a-InGaZnO (In:Ga:Zn = 2:3:1) with one O atom replaced by Cl (site: O, original bonds: O–Ga 1.85 Å, O–Ga 2.02 Å, O–In 2.09 Å) was studied in HISS (remark: a learned potential made the glass; not checked against measurements; one site in one model), where its reaction energy for filling the oxygen vacancy with ½Cl₂ (charge state 0 → +1, Fermi level at the CBM, negative if favorable) equals -1.49 eV and its reaction energy for filling the oxygen vacancy with ½Cl₂ (charge state +2 → +1, Fermi level at the CBM, negative if favorable) equals -1.77 eV.

the Cl_O defect in amorphous InGaZnO₄ (fourfold O site in the pristine host, with Ga at 1.83 Å and In at 2.11, 2.18 and 2.27 Å) was studied in HSE06 (relaxed in HSE06) (remark: a learned potential made the glass; not checked against measurements; one site in one model; a lower form of another sort isn't counted), where its reaction energy for filling the oxygen vacancy with ½Cl₂ (charge state 0 → +1, Fermi level at the CBM, negative if favorable) equals -0.68 eV and its reaction energy for filling the oxygen vacancy with ½Cl₂ (charge state +2 → +1, Fermi level at the CBM, negative if favorable) equals -1.36 eV.

amorphous indium gallium oxide (1:2 In:Ga) with one O replaced by N (site: O, original bonds: O–Ga 1.94 Å, O–Ga 1.97 Å, O–In 2.19 Å) was studied in HSE06 (relaxed in HSE06) (remark: a learned potential made the glass; not checked against measurements, and a related check on crystals missed; one site in one model), where its reaction energy for filling the oxygen vacancy with ½N₂ (charge state 0 → -1, Fermi level at the CBM, negative if favorable) equals 0.19 eV and its reaction energy for filling the oxygen vacancy with ½N₂ (charge state +2 → -1, Fermi level at the CBM, negative if favorable) equals 0.87 eV.

Within DD-PBE0, F on O's site in amorphous In-Zn oxide (In:Zn = 1:2) (at an O site originally bonded to Zn at 1.96 Å, Zn at 2.03 Å, In at 2.06 Å, In at 2.46 Å) (remark: a learned potential made the glass; not checked against measurements; one site in one model) is found to have a reaction energy for filling the oxygen vacancy with ½F₂ (charge state 0 → +1, Fermi level at the CBM, negative if favorable) of -3.62 eV and a reaction energy for filling the oxygen vacancy with ½F₂ (charge state +2 → +1, Fermi level at the CBM, negative if favorable) of -6.15 eV.

Within HSE06 (relaxed in HSE06), a-InGaZnO (In:Ga:Zn = 1:4:1) with one O atom replaced by N (site: O, original bonds: O–Ga 1.81 Å, O–Ga 1.91 Å, O–In 2.12 Å) (remark: a learned potential made the glass; not checked against measurements, and a related check on crystals missed; one site in one model) is found to have a reaction energy for filling the oxygen vacancy with ½N₂ (charge state 0 → -1, Fermi level at the CBM, negative if favorable) of -0.51 eV and a reaction energy for filling the oxygen vacancy with ½N₂ (charge state +2 → -1, Fermi level at the CBM, negative if favorable) of 0.16 eV.

a-InGaZnO (In:Ga:Zn = 3:2:1) with one O atom replaced by F (site: O, original bonds: O–Ga 1.85 Å, O–Ga 1.88 Å, O–In 2.20 Å) was studied in HSE06 (relaxed in HSE06) (remark: a learned potential made the glass; not checked against measurements; one site in one model), where its reaction energy for filling the oxygen vacancy with ½F₂ (charge state 0 → +1, Fermi level at the CBM, negative if favorable) equals -4.68 eV and its reaction energy for filling the oxygen vacancy with ½F₂ (charge state +2 → +1, Fermi level at the CBM, negative if favorable) equals -4.04 eV.

a-InGaZnO (In:Ga:Zn = 1:3:2) with one O atom replaced by F (site: O, original bonds: O–Ga 1.84 Å, O–Ga 1.85 Å, O–Zn 1.99 Å) was studied in HSE06 (relaxed in HSE06) (remark: a learned potential made the glass; not checked against measurements; one site in one model), where its reaction energy for filling the oxygen vacancy with ½F₂ (charge state 0 → +1, Fermi level at the CBM, negative if favorable) equals -3.60 eV and its reaction energy for filling the oxygen vacancy with ½F₂ (charge state +2 → +1, Fermi level at the CBM, negative if favorable) equals -4.65 eV.

amorphous indium gallium oxide (3:1 In:Ga) with one O replaced by N (fourfold O site in the pristine host, with Ga at 1.95 Å and In at 2.14, 2.26 and 2.45 Å) was studied in r²SCAN (remark: a learned potential made the glass; not checked against measurements, and a related check on crystals missed; one site in one model), where its reaction energy for filling the oxygen vacancy with ½N₂ (charge state 0 → -1, Fermi level at the CBM, negative if favorable) equals 0.80 eV and its reaction energy for filling the oxygen vacancy with ½N₂ (charge state +2 → -1, Fermi level at the CBM, negative if favorable) equals 1.49 eV.

Within HSE, a-InGaZnO (In:Ga:Zn = 2:1:2) with one O atom replaced by Cl (on the oxygen site formerly bound to gallium at 1.94 Å, zinc at 1.98 and 1.99 Å and indium at 2.22 Å) (remark: a learned potential made the glass; not checked against measurements; one site in one model) is found to have a reaction energy for filling the oxygen vacancy with ½Cl₂ (charge state 0 → +1, Fermi level at the CBM, negative if favorable) of -2.16 eV and a reaction energy for filling the oxygen vacancy with ½Cl₂ (charge state +2 → +1, Fermi level at the CBM, negative if favorable) of -2.30 eV.

Within r²SCAN, F on O's site in amorphous Ga-Zn oxide (Ga:Zn = 5:1) (at an O site originally bonded to Ga at 1.79 Å, Ga at 1.88 Å, Ga at 1.91 Å) (remark: a learned potential made the glass; not checked against measurements; one site in one model) is found to have a reaction energy for filling the oxygen vacancy with ½F₂ (charge state 0 → +1, Fermi level at the CBM, negative if favorable) of -2.59 eV.

Within r²SCAN, N on O's site in amorphous In-Ga oxide (In:Ga = 1:5) (at an O site originally bonded to Ga at 1.89 Å, Ga at 1.93 Å, Ga at 2.06 Å, Ga at 2.28 Å) (remark: a learned potential made the glass; not checked against measurements, and a related check on crystals missed; one site in one model) is found to have a reaction energy for filling the oxygen vacancy with ½N₂ (charge state 0 → -1, Fermi level at the CBM, negative if favorable) of -0.08 eV and a reaction energy for filling the oxygen vacancy with ½N₂ (charge state +2 → -1, Fermi level at the CBM, negative if favorable) of 0.61 eV.

the Cl_O defect in amorphous Ga₂O₃ (O site originally coordinated by three Ga atoms at 1.79, 1.86 and 1.98 Å) was studied in DD-PBE0 (remark: a learned potential made the glass; not checked against measurements; one site in one model), where its reaction energy for filling the oxygen vacancy with ½Cl₂ (charge state 0 → +1, Fermi level at the CBM, negative if favorable) equals 0.43 eV and its reaction energy for filling the oxygen vacancy with ½Cl₂ (charge state +2 → +1, Fermi level at the CBM, negative if favorable) equals -3.26 eV.

amorphous indium zinc oxide (1:1 In:Zn) with one O replaced by F (O site originally coordinated by three Zn at 1.97, 1.98 and 2.02 Å and one In at 2.21 Å) was studied in r²SCAN (remark: a learned potential made the glass; not checked against measurements; one site in one model), where its reaction energy for filling the oxygen vacancy with ½F₂ (charge state 0 → +1, Fermi level at the CBM, negative if favorable) equals -5.59 eV and its reaction energy for filling the oxygen vacancy with ½F₂ (charge state +2 → +1, Fermi level at the CBM, negative if favorable) equals -4.38 eV.

Within HSE06 (relaxed in HSE06), N on O's site in amorphous In-Ga-Zn oxide (In:Ga:Zn = 4:1:1) (at an O site originally bonded to In at 2.08 Å, In at 2.12 Å, In at 2.13 Å) (remark: a learned potential made the glass; not checked against measurements, and a related check on crystals missed; one site in one model) is found to have a reaction energy for filling the oxygen vacancy with ½N₂ (charge state 0 → -1, Fermi level at the CBM, negative if favorable) of 1.76 eV and a reaction energy for filling the oxygen vacancy with ½N₂ (charge state +2 → -1, Fermi level at the CBM, negative if favorable) of 2.08 eV.

amorphous gallium zinc oxide (1:5 Ga:Zn) with one O replaced by Cl (site average) was studied in r²SCAN (remark: a learned potential made the glass; not checked against measurements), where its reaction energy for filling the oxygen vacancy with ½Cl₂ (charge state 0 → +1, Fermi level at the CBM, negative if favorable) equals -2.04 eV and its reaction energy for filling the oxygen vacancy with ½Cl₂ (charge state +2 → +1, Fermi level at the CBM, negative if favorable) equals -2.44 eV.

a-InGaZnO (In:Ga:Zn = 2:1:3) with one O atom replaced by F (oxygen position formerly bound to one zinc atom at 2.16 Å and three indium atoms at 2.05, 2.28 and 2.29 Å) was studied in HSE (remark: a learned potential made the glass; not checked against measurements; one site in one model), where its reaction energy for filling the oxygen vacancy with ½F₂ (charge state 0 → +1, Fermi level at the CBM, negative if favorable) equals -4.35 eV and its reaction energy for filling the oxygen vacancy with ½F₂ (charge state +2 → +1, Fermi level at the CBM, negative if favorable) equals -3.73 eV.

amorphous indium zinc oxide (2:1 In:Zn) with one O replaced by N (mean over 3 sites with 4 In around the replaced O) was studied in HSE (remark: a learned potential made the glass; not checked against measurements, and a related check on crystals missed; the sites that gave a value needn't be typical), where its reaction energy for filling the oxygen vacancy with ½N₂ (charge state 0 → -1, Fermi level at the CBM, negative if favorable) equals 1.68 eV.

Within DD-PBE0, amorphous indium zinc oxide (1:5 In:Zn) with one O replaced by F (site average) (remark: a learned potential made the glass; not checked against measurements; the sites that gave a value needn't be typical) is found to have a reaction energy for filling the oxygen vacancy with ½F₂ (charge state 0 → +1, Fermi level at the CBM, negative if favorable) of -4.34 eV and a reaction energy for filling the oxygen vacancy with ½F₂ (charge state +2 → +1, Fermi level at the CBM, negative if favorable) of -4.56 eV.

Within r²SCAN, a-InGaZnO (In:Ga:Zn = 10:1:1) with one O atom replaced by F (fourfold O site in the pristine host, with Zn at 1.97 Å, In at 2.13 and 2.21 Å, and Ga at 2.15 Å) (remark: a learned potential made the glass; not checked against measurements; one site in one model) is found to have a reaction energy for filling the oxygen vacancy with ½F₂ (charge state +2 → +1, Fermi level at the CBM, negative if favorable) of -4.09 eV.

Within HSE, a-InGaZnO (In:Ga:Zn = 1:1:2) with one O atom replaced by Cl (former O site (originally 2 × Zn at 1.94/2.00 Å, 1 × In at 2.12 Å, 1 × Ga at 2.14 Å)) (remark: a learned potential made the glass; not checked against measurements; one site in one model) is found to have a reaction energy for filling the oxygen vacancy with ½Cl₂ (charge state 0 → +1, Fermi level at the CBM, negative if favorable) of -1.33 eV and a reaction energy for filling the oxygen vacancy with ½Cl₂ (charge state +2 → +1, Fermi level at the CBM, negative if favorable) of -2.49 eV.

the Cl_O defect in amorphous In₂O₃ (O site originally coordinated by three In atoms at 2.09, 2.14 and 2.17 Å) was studied in HISS (remark: a learned potential made the glass; not checked against measurements; one site in one model), where its reaction energy for filling the oxygen vacancy with ½Cl₂ (charge state +2 → +1, Fermi level at the CBM, negative if favorable) equals -1.46 eV.

Within r²SCAN, a-InGaZnO (In:Ga:Zn = 5:1:3) with one O atom replaced by Cl (parent site O, CN = 3: Zn (1.99 Å), In (2.05 Å), In (2.09 Å)) (remark: a learned potential made the glass; not checked against measurements; one site in one model) is found to have a reaction energy for filling the oxygen vacancy with ½Cl₂ (charge state 0 → +1, Fermi level at the CBM, negative if favorable) of -2.29 eV and a reaction energy for filling the oxygen vacancy with ½Cl₂ (charge state +2 → +1, Fermi level at the CBM, negative if favorable) of -1.84 eV.

F on O's site in amorphous In-Ga oxide (In:Ga = 2:1) (at an O site originally bonded to Ga at 1.84 Å, In at 2.11 Å, In at 2.20 Å) was studied in HISS (remark: a learned potential made the glass; not checked against measurements; one site in one model), where its reaction energy for filling the oxygen vacancy with ½F₂ (charge state 0 → +1, Fermi level at the CBM, negative if favorable) equals -4.87 eV and its reaction energy for filling the oxygen vacancy with ½F₂ (charge state +2 → +1, Fermi level at the CBM, negative if favorable) equals -3.90 eV.

N on O's site in amorphous In-Ga-Zn oxide (In:Ga:Zn = 3:1:2) (at an O site originally bonded to Ga at 1.80 Å, In at 2.07 Å, In at 2.24 Å) was studied in HSE (remark: a learned potential made the glass; not checked against measurements, and a related check on crystals missed; one site in one model), where its reaction energy for filling the oxygen vacancy with ½N₂ (charge state 0 → -1, Fermi level at the CBM, negative if favorable) equals 0.96 eV and its reaction energy for filling the oxygen vacancy with ½N₂ (charge state +2 → -1, Fermi level at the CBM, negative if favorable) equals 1.30 eV.

Within HISS, amorphous gallium zinc oxide (1:1 Ga:Zn) with one O replaced by N (parent site O, CN = 3: Ga (1.79 Å), Zn (1.90 Å), Zn (1.95 Å)) (remark: a learned potential made the glass; not checked against measurements, and a related check on crystals missed; one site in one model) is found to have a reaction energy for filling the oxygen vacancy with ½N₂ (charge state 0 → -1, Fermi level at the CBM, negative if favorable) of -0.64 eV and a reaction energy for filling the oxygen vacancy with ½N₂ (charge state +2 → -1, Fermi level at the CBM, negative if favorable) of -3.12 eV.

Within DD-PBE0, amorphous indium gallium oxide (1:1 In:Ga) with one O replaced by Cl (site average) (remark: a learned potential made the glass; not checked against measurements) is found to have a reaction energy for filling the oxygen vacancy with ½Cl₂ (charge state +2 → +1, Fermi level at the CBM, negative if favorable) of -2.27 eV.

Within r²SCAN, a-InGaZnO (In:Ga:Zn = 1:3:6) with one O atom replaced by Cl (fourfold O site in the pristine host, with Ga at 1.84 Å and Zn at 1.99, 2.01 and 2.07 Å) (remark: a learned potential made the glass; not checked against measurements; one site in one model) is found to have a reaction energy for filling the oxygen vacancy with ½Cl₂ (charge state 0 → +1, Fermi level at the CBM, negative if favorable) of -2.54 eV and a reaction energy for filling the oxygen vacancy with ½Cl₂ (charge state +2 → +1, Fermi level at the CBM, negative if favorable) of -2.25 eV.

Within DD-PBE0, F on O's site in amorphous In-Ga-Zn oxide (In:Ga:Zn = 1:2:1) (at an O site originally bonded to Ga at 1.84 Å, Ga at 1.93 Å, In at 2.10 Å, Zn at 2.30 Å) (remark: a learned potential made the glass; not checked against measurements; one site in one model) is found to have a reaction energy for filling the oxygen vacancy with ½F₂ (charge state 0 → +1, Fermi level at the CBM, negative if favorable) of -3.23 eV and a reaction energy for filling the oxygen vacancy with ½F₂ (charge state +2 → +1, Fermi level at the CBM, negative if favorable) of -4.85 eV.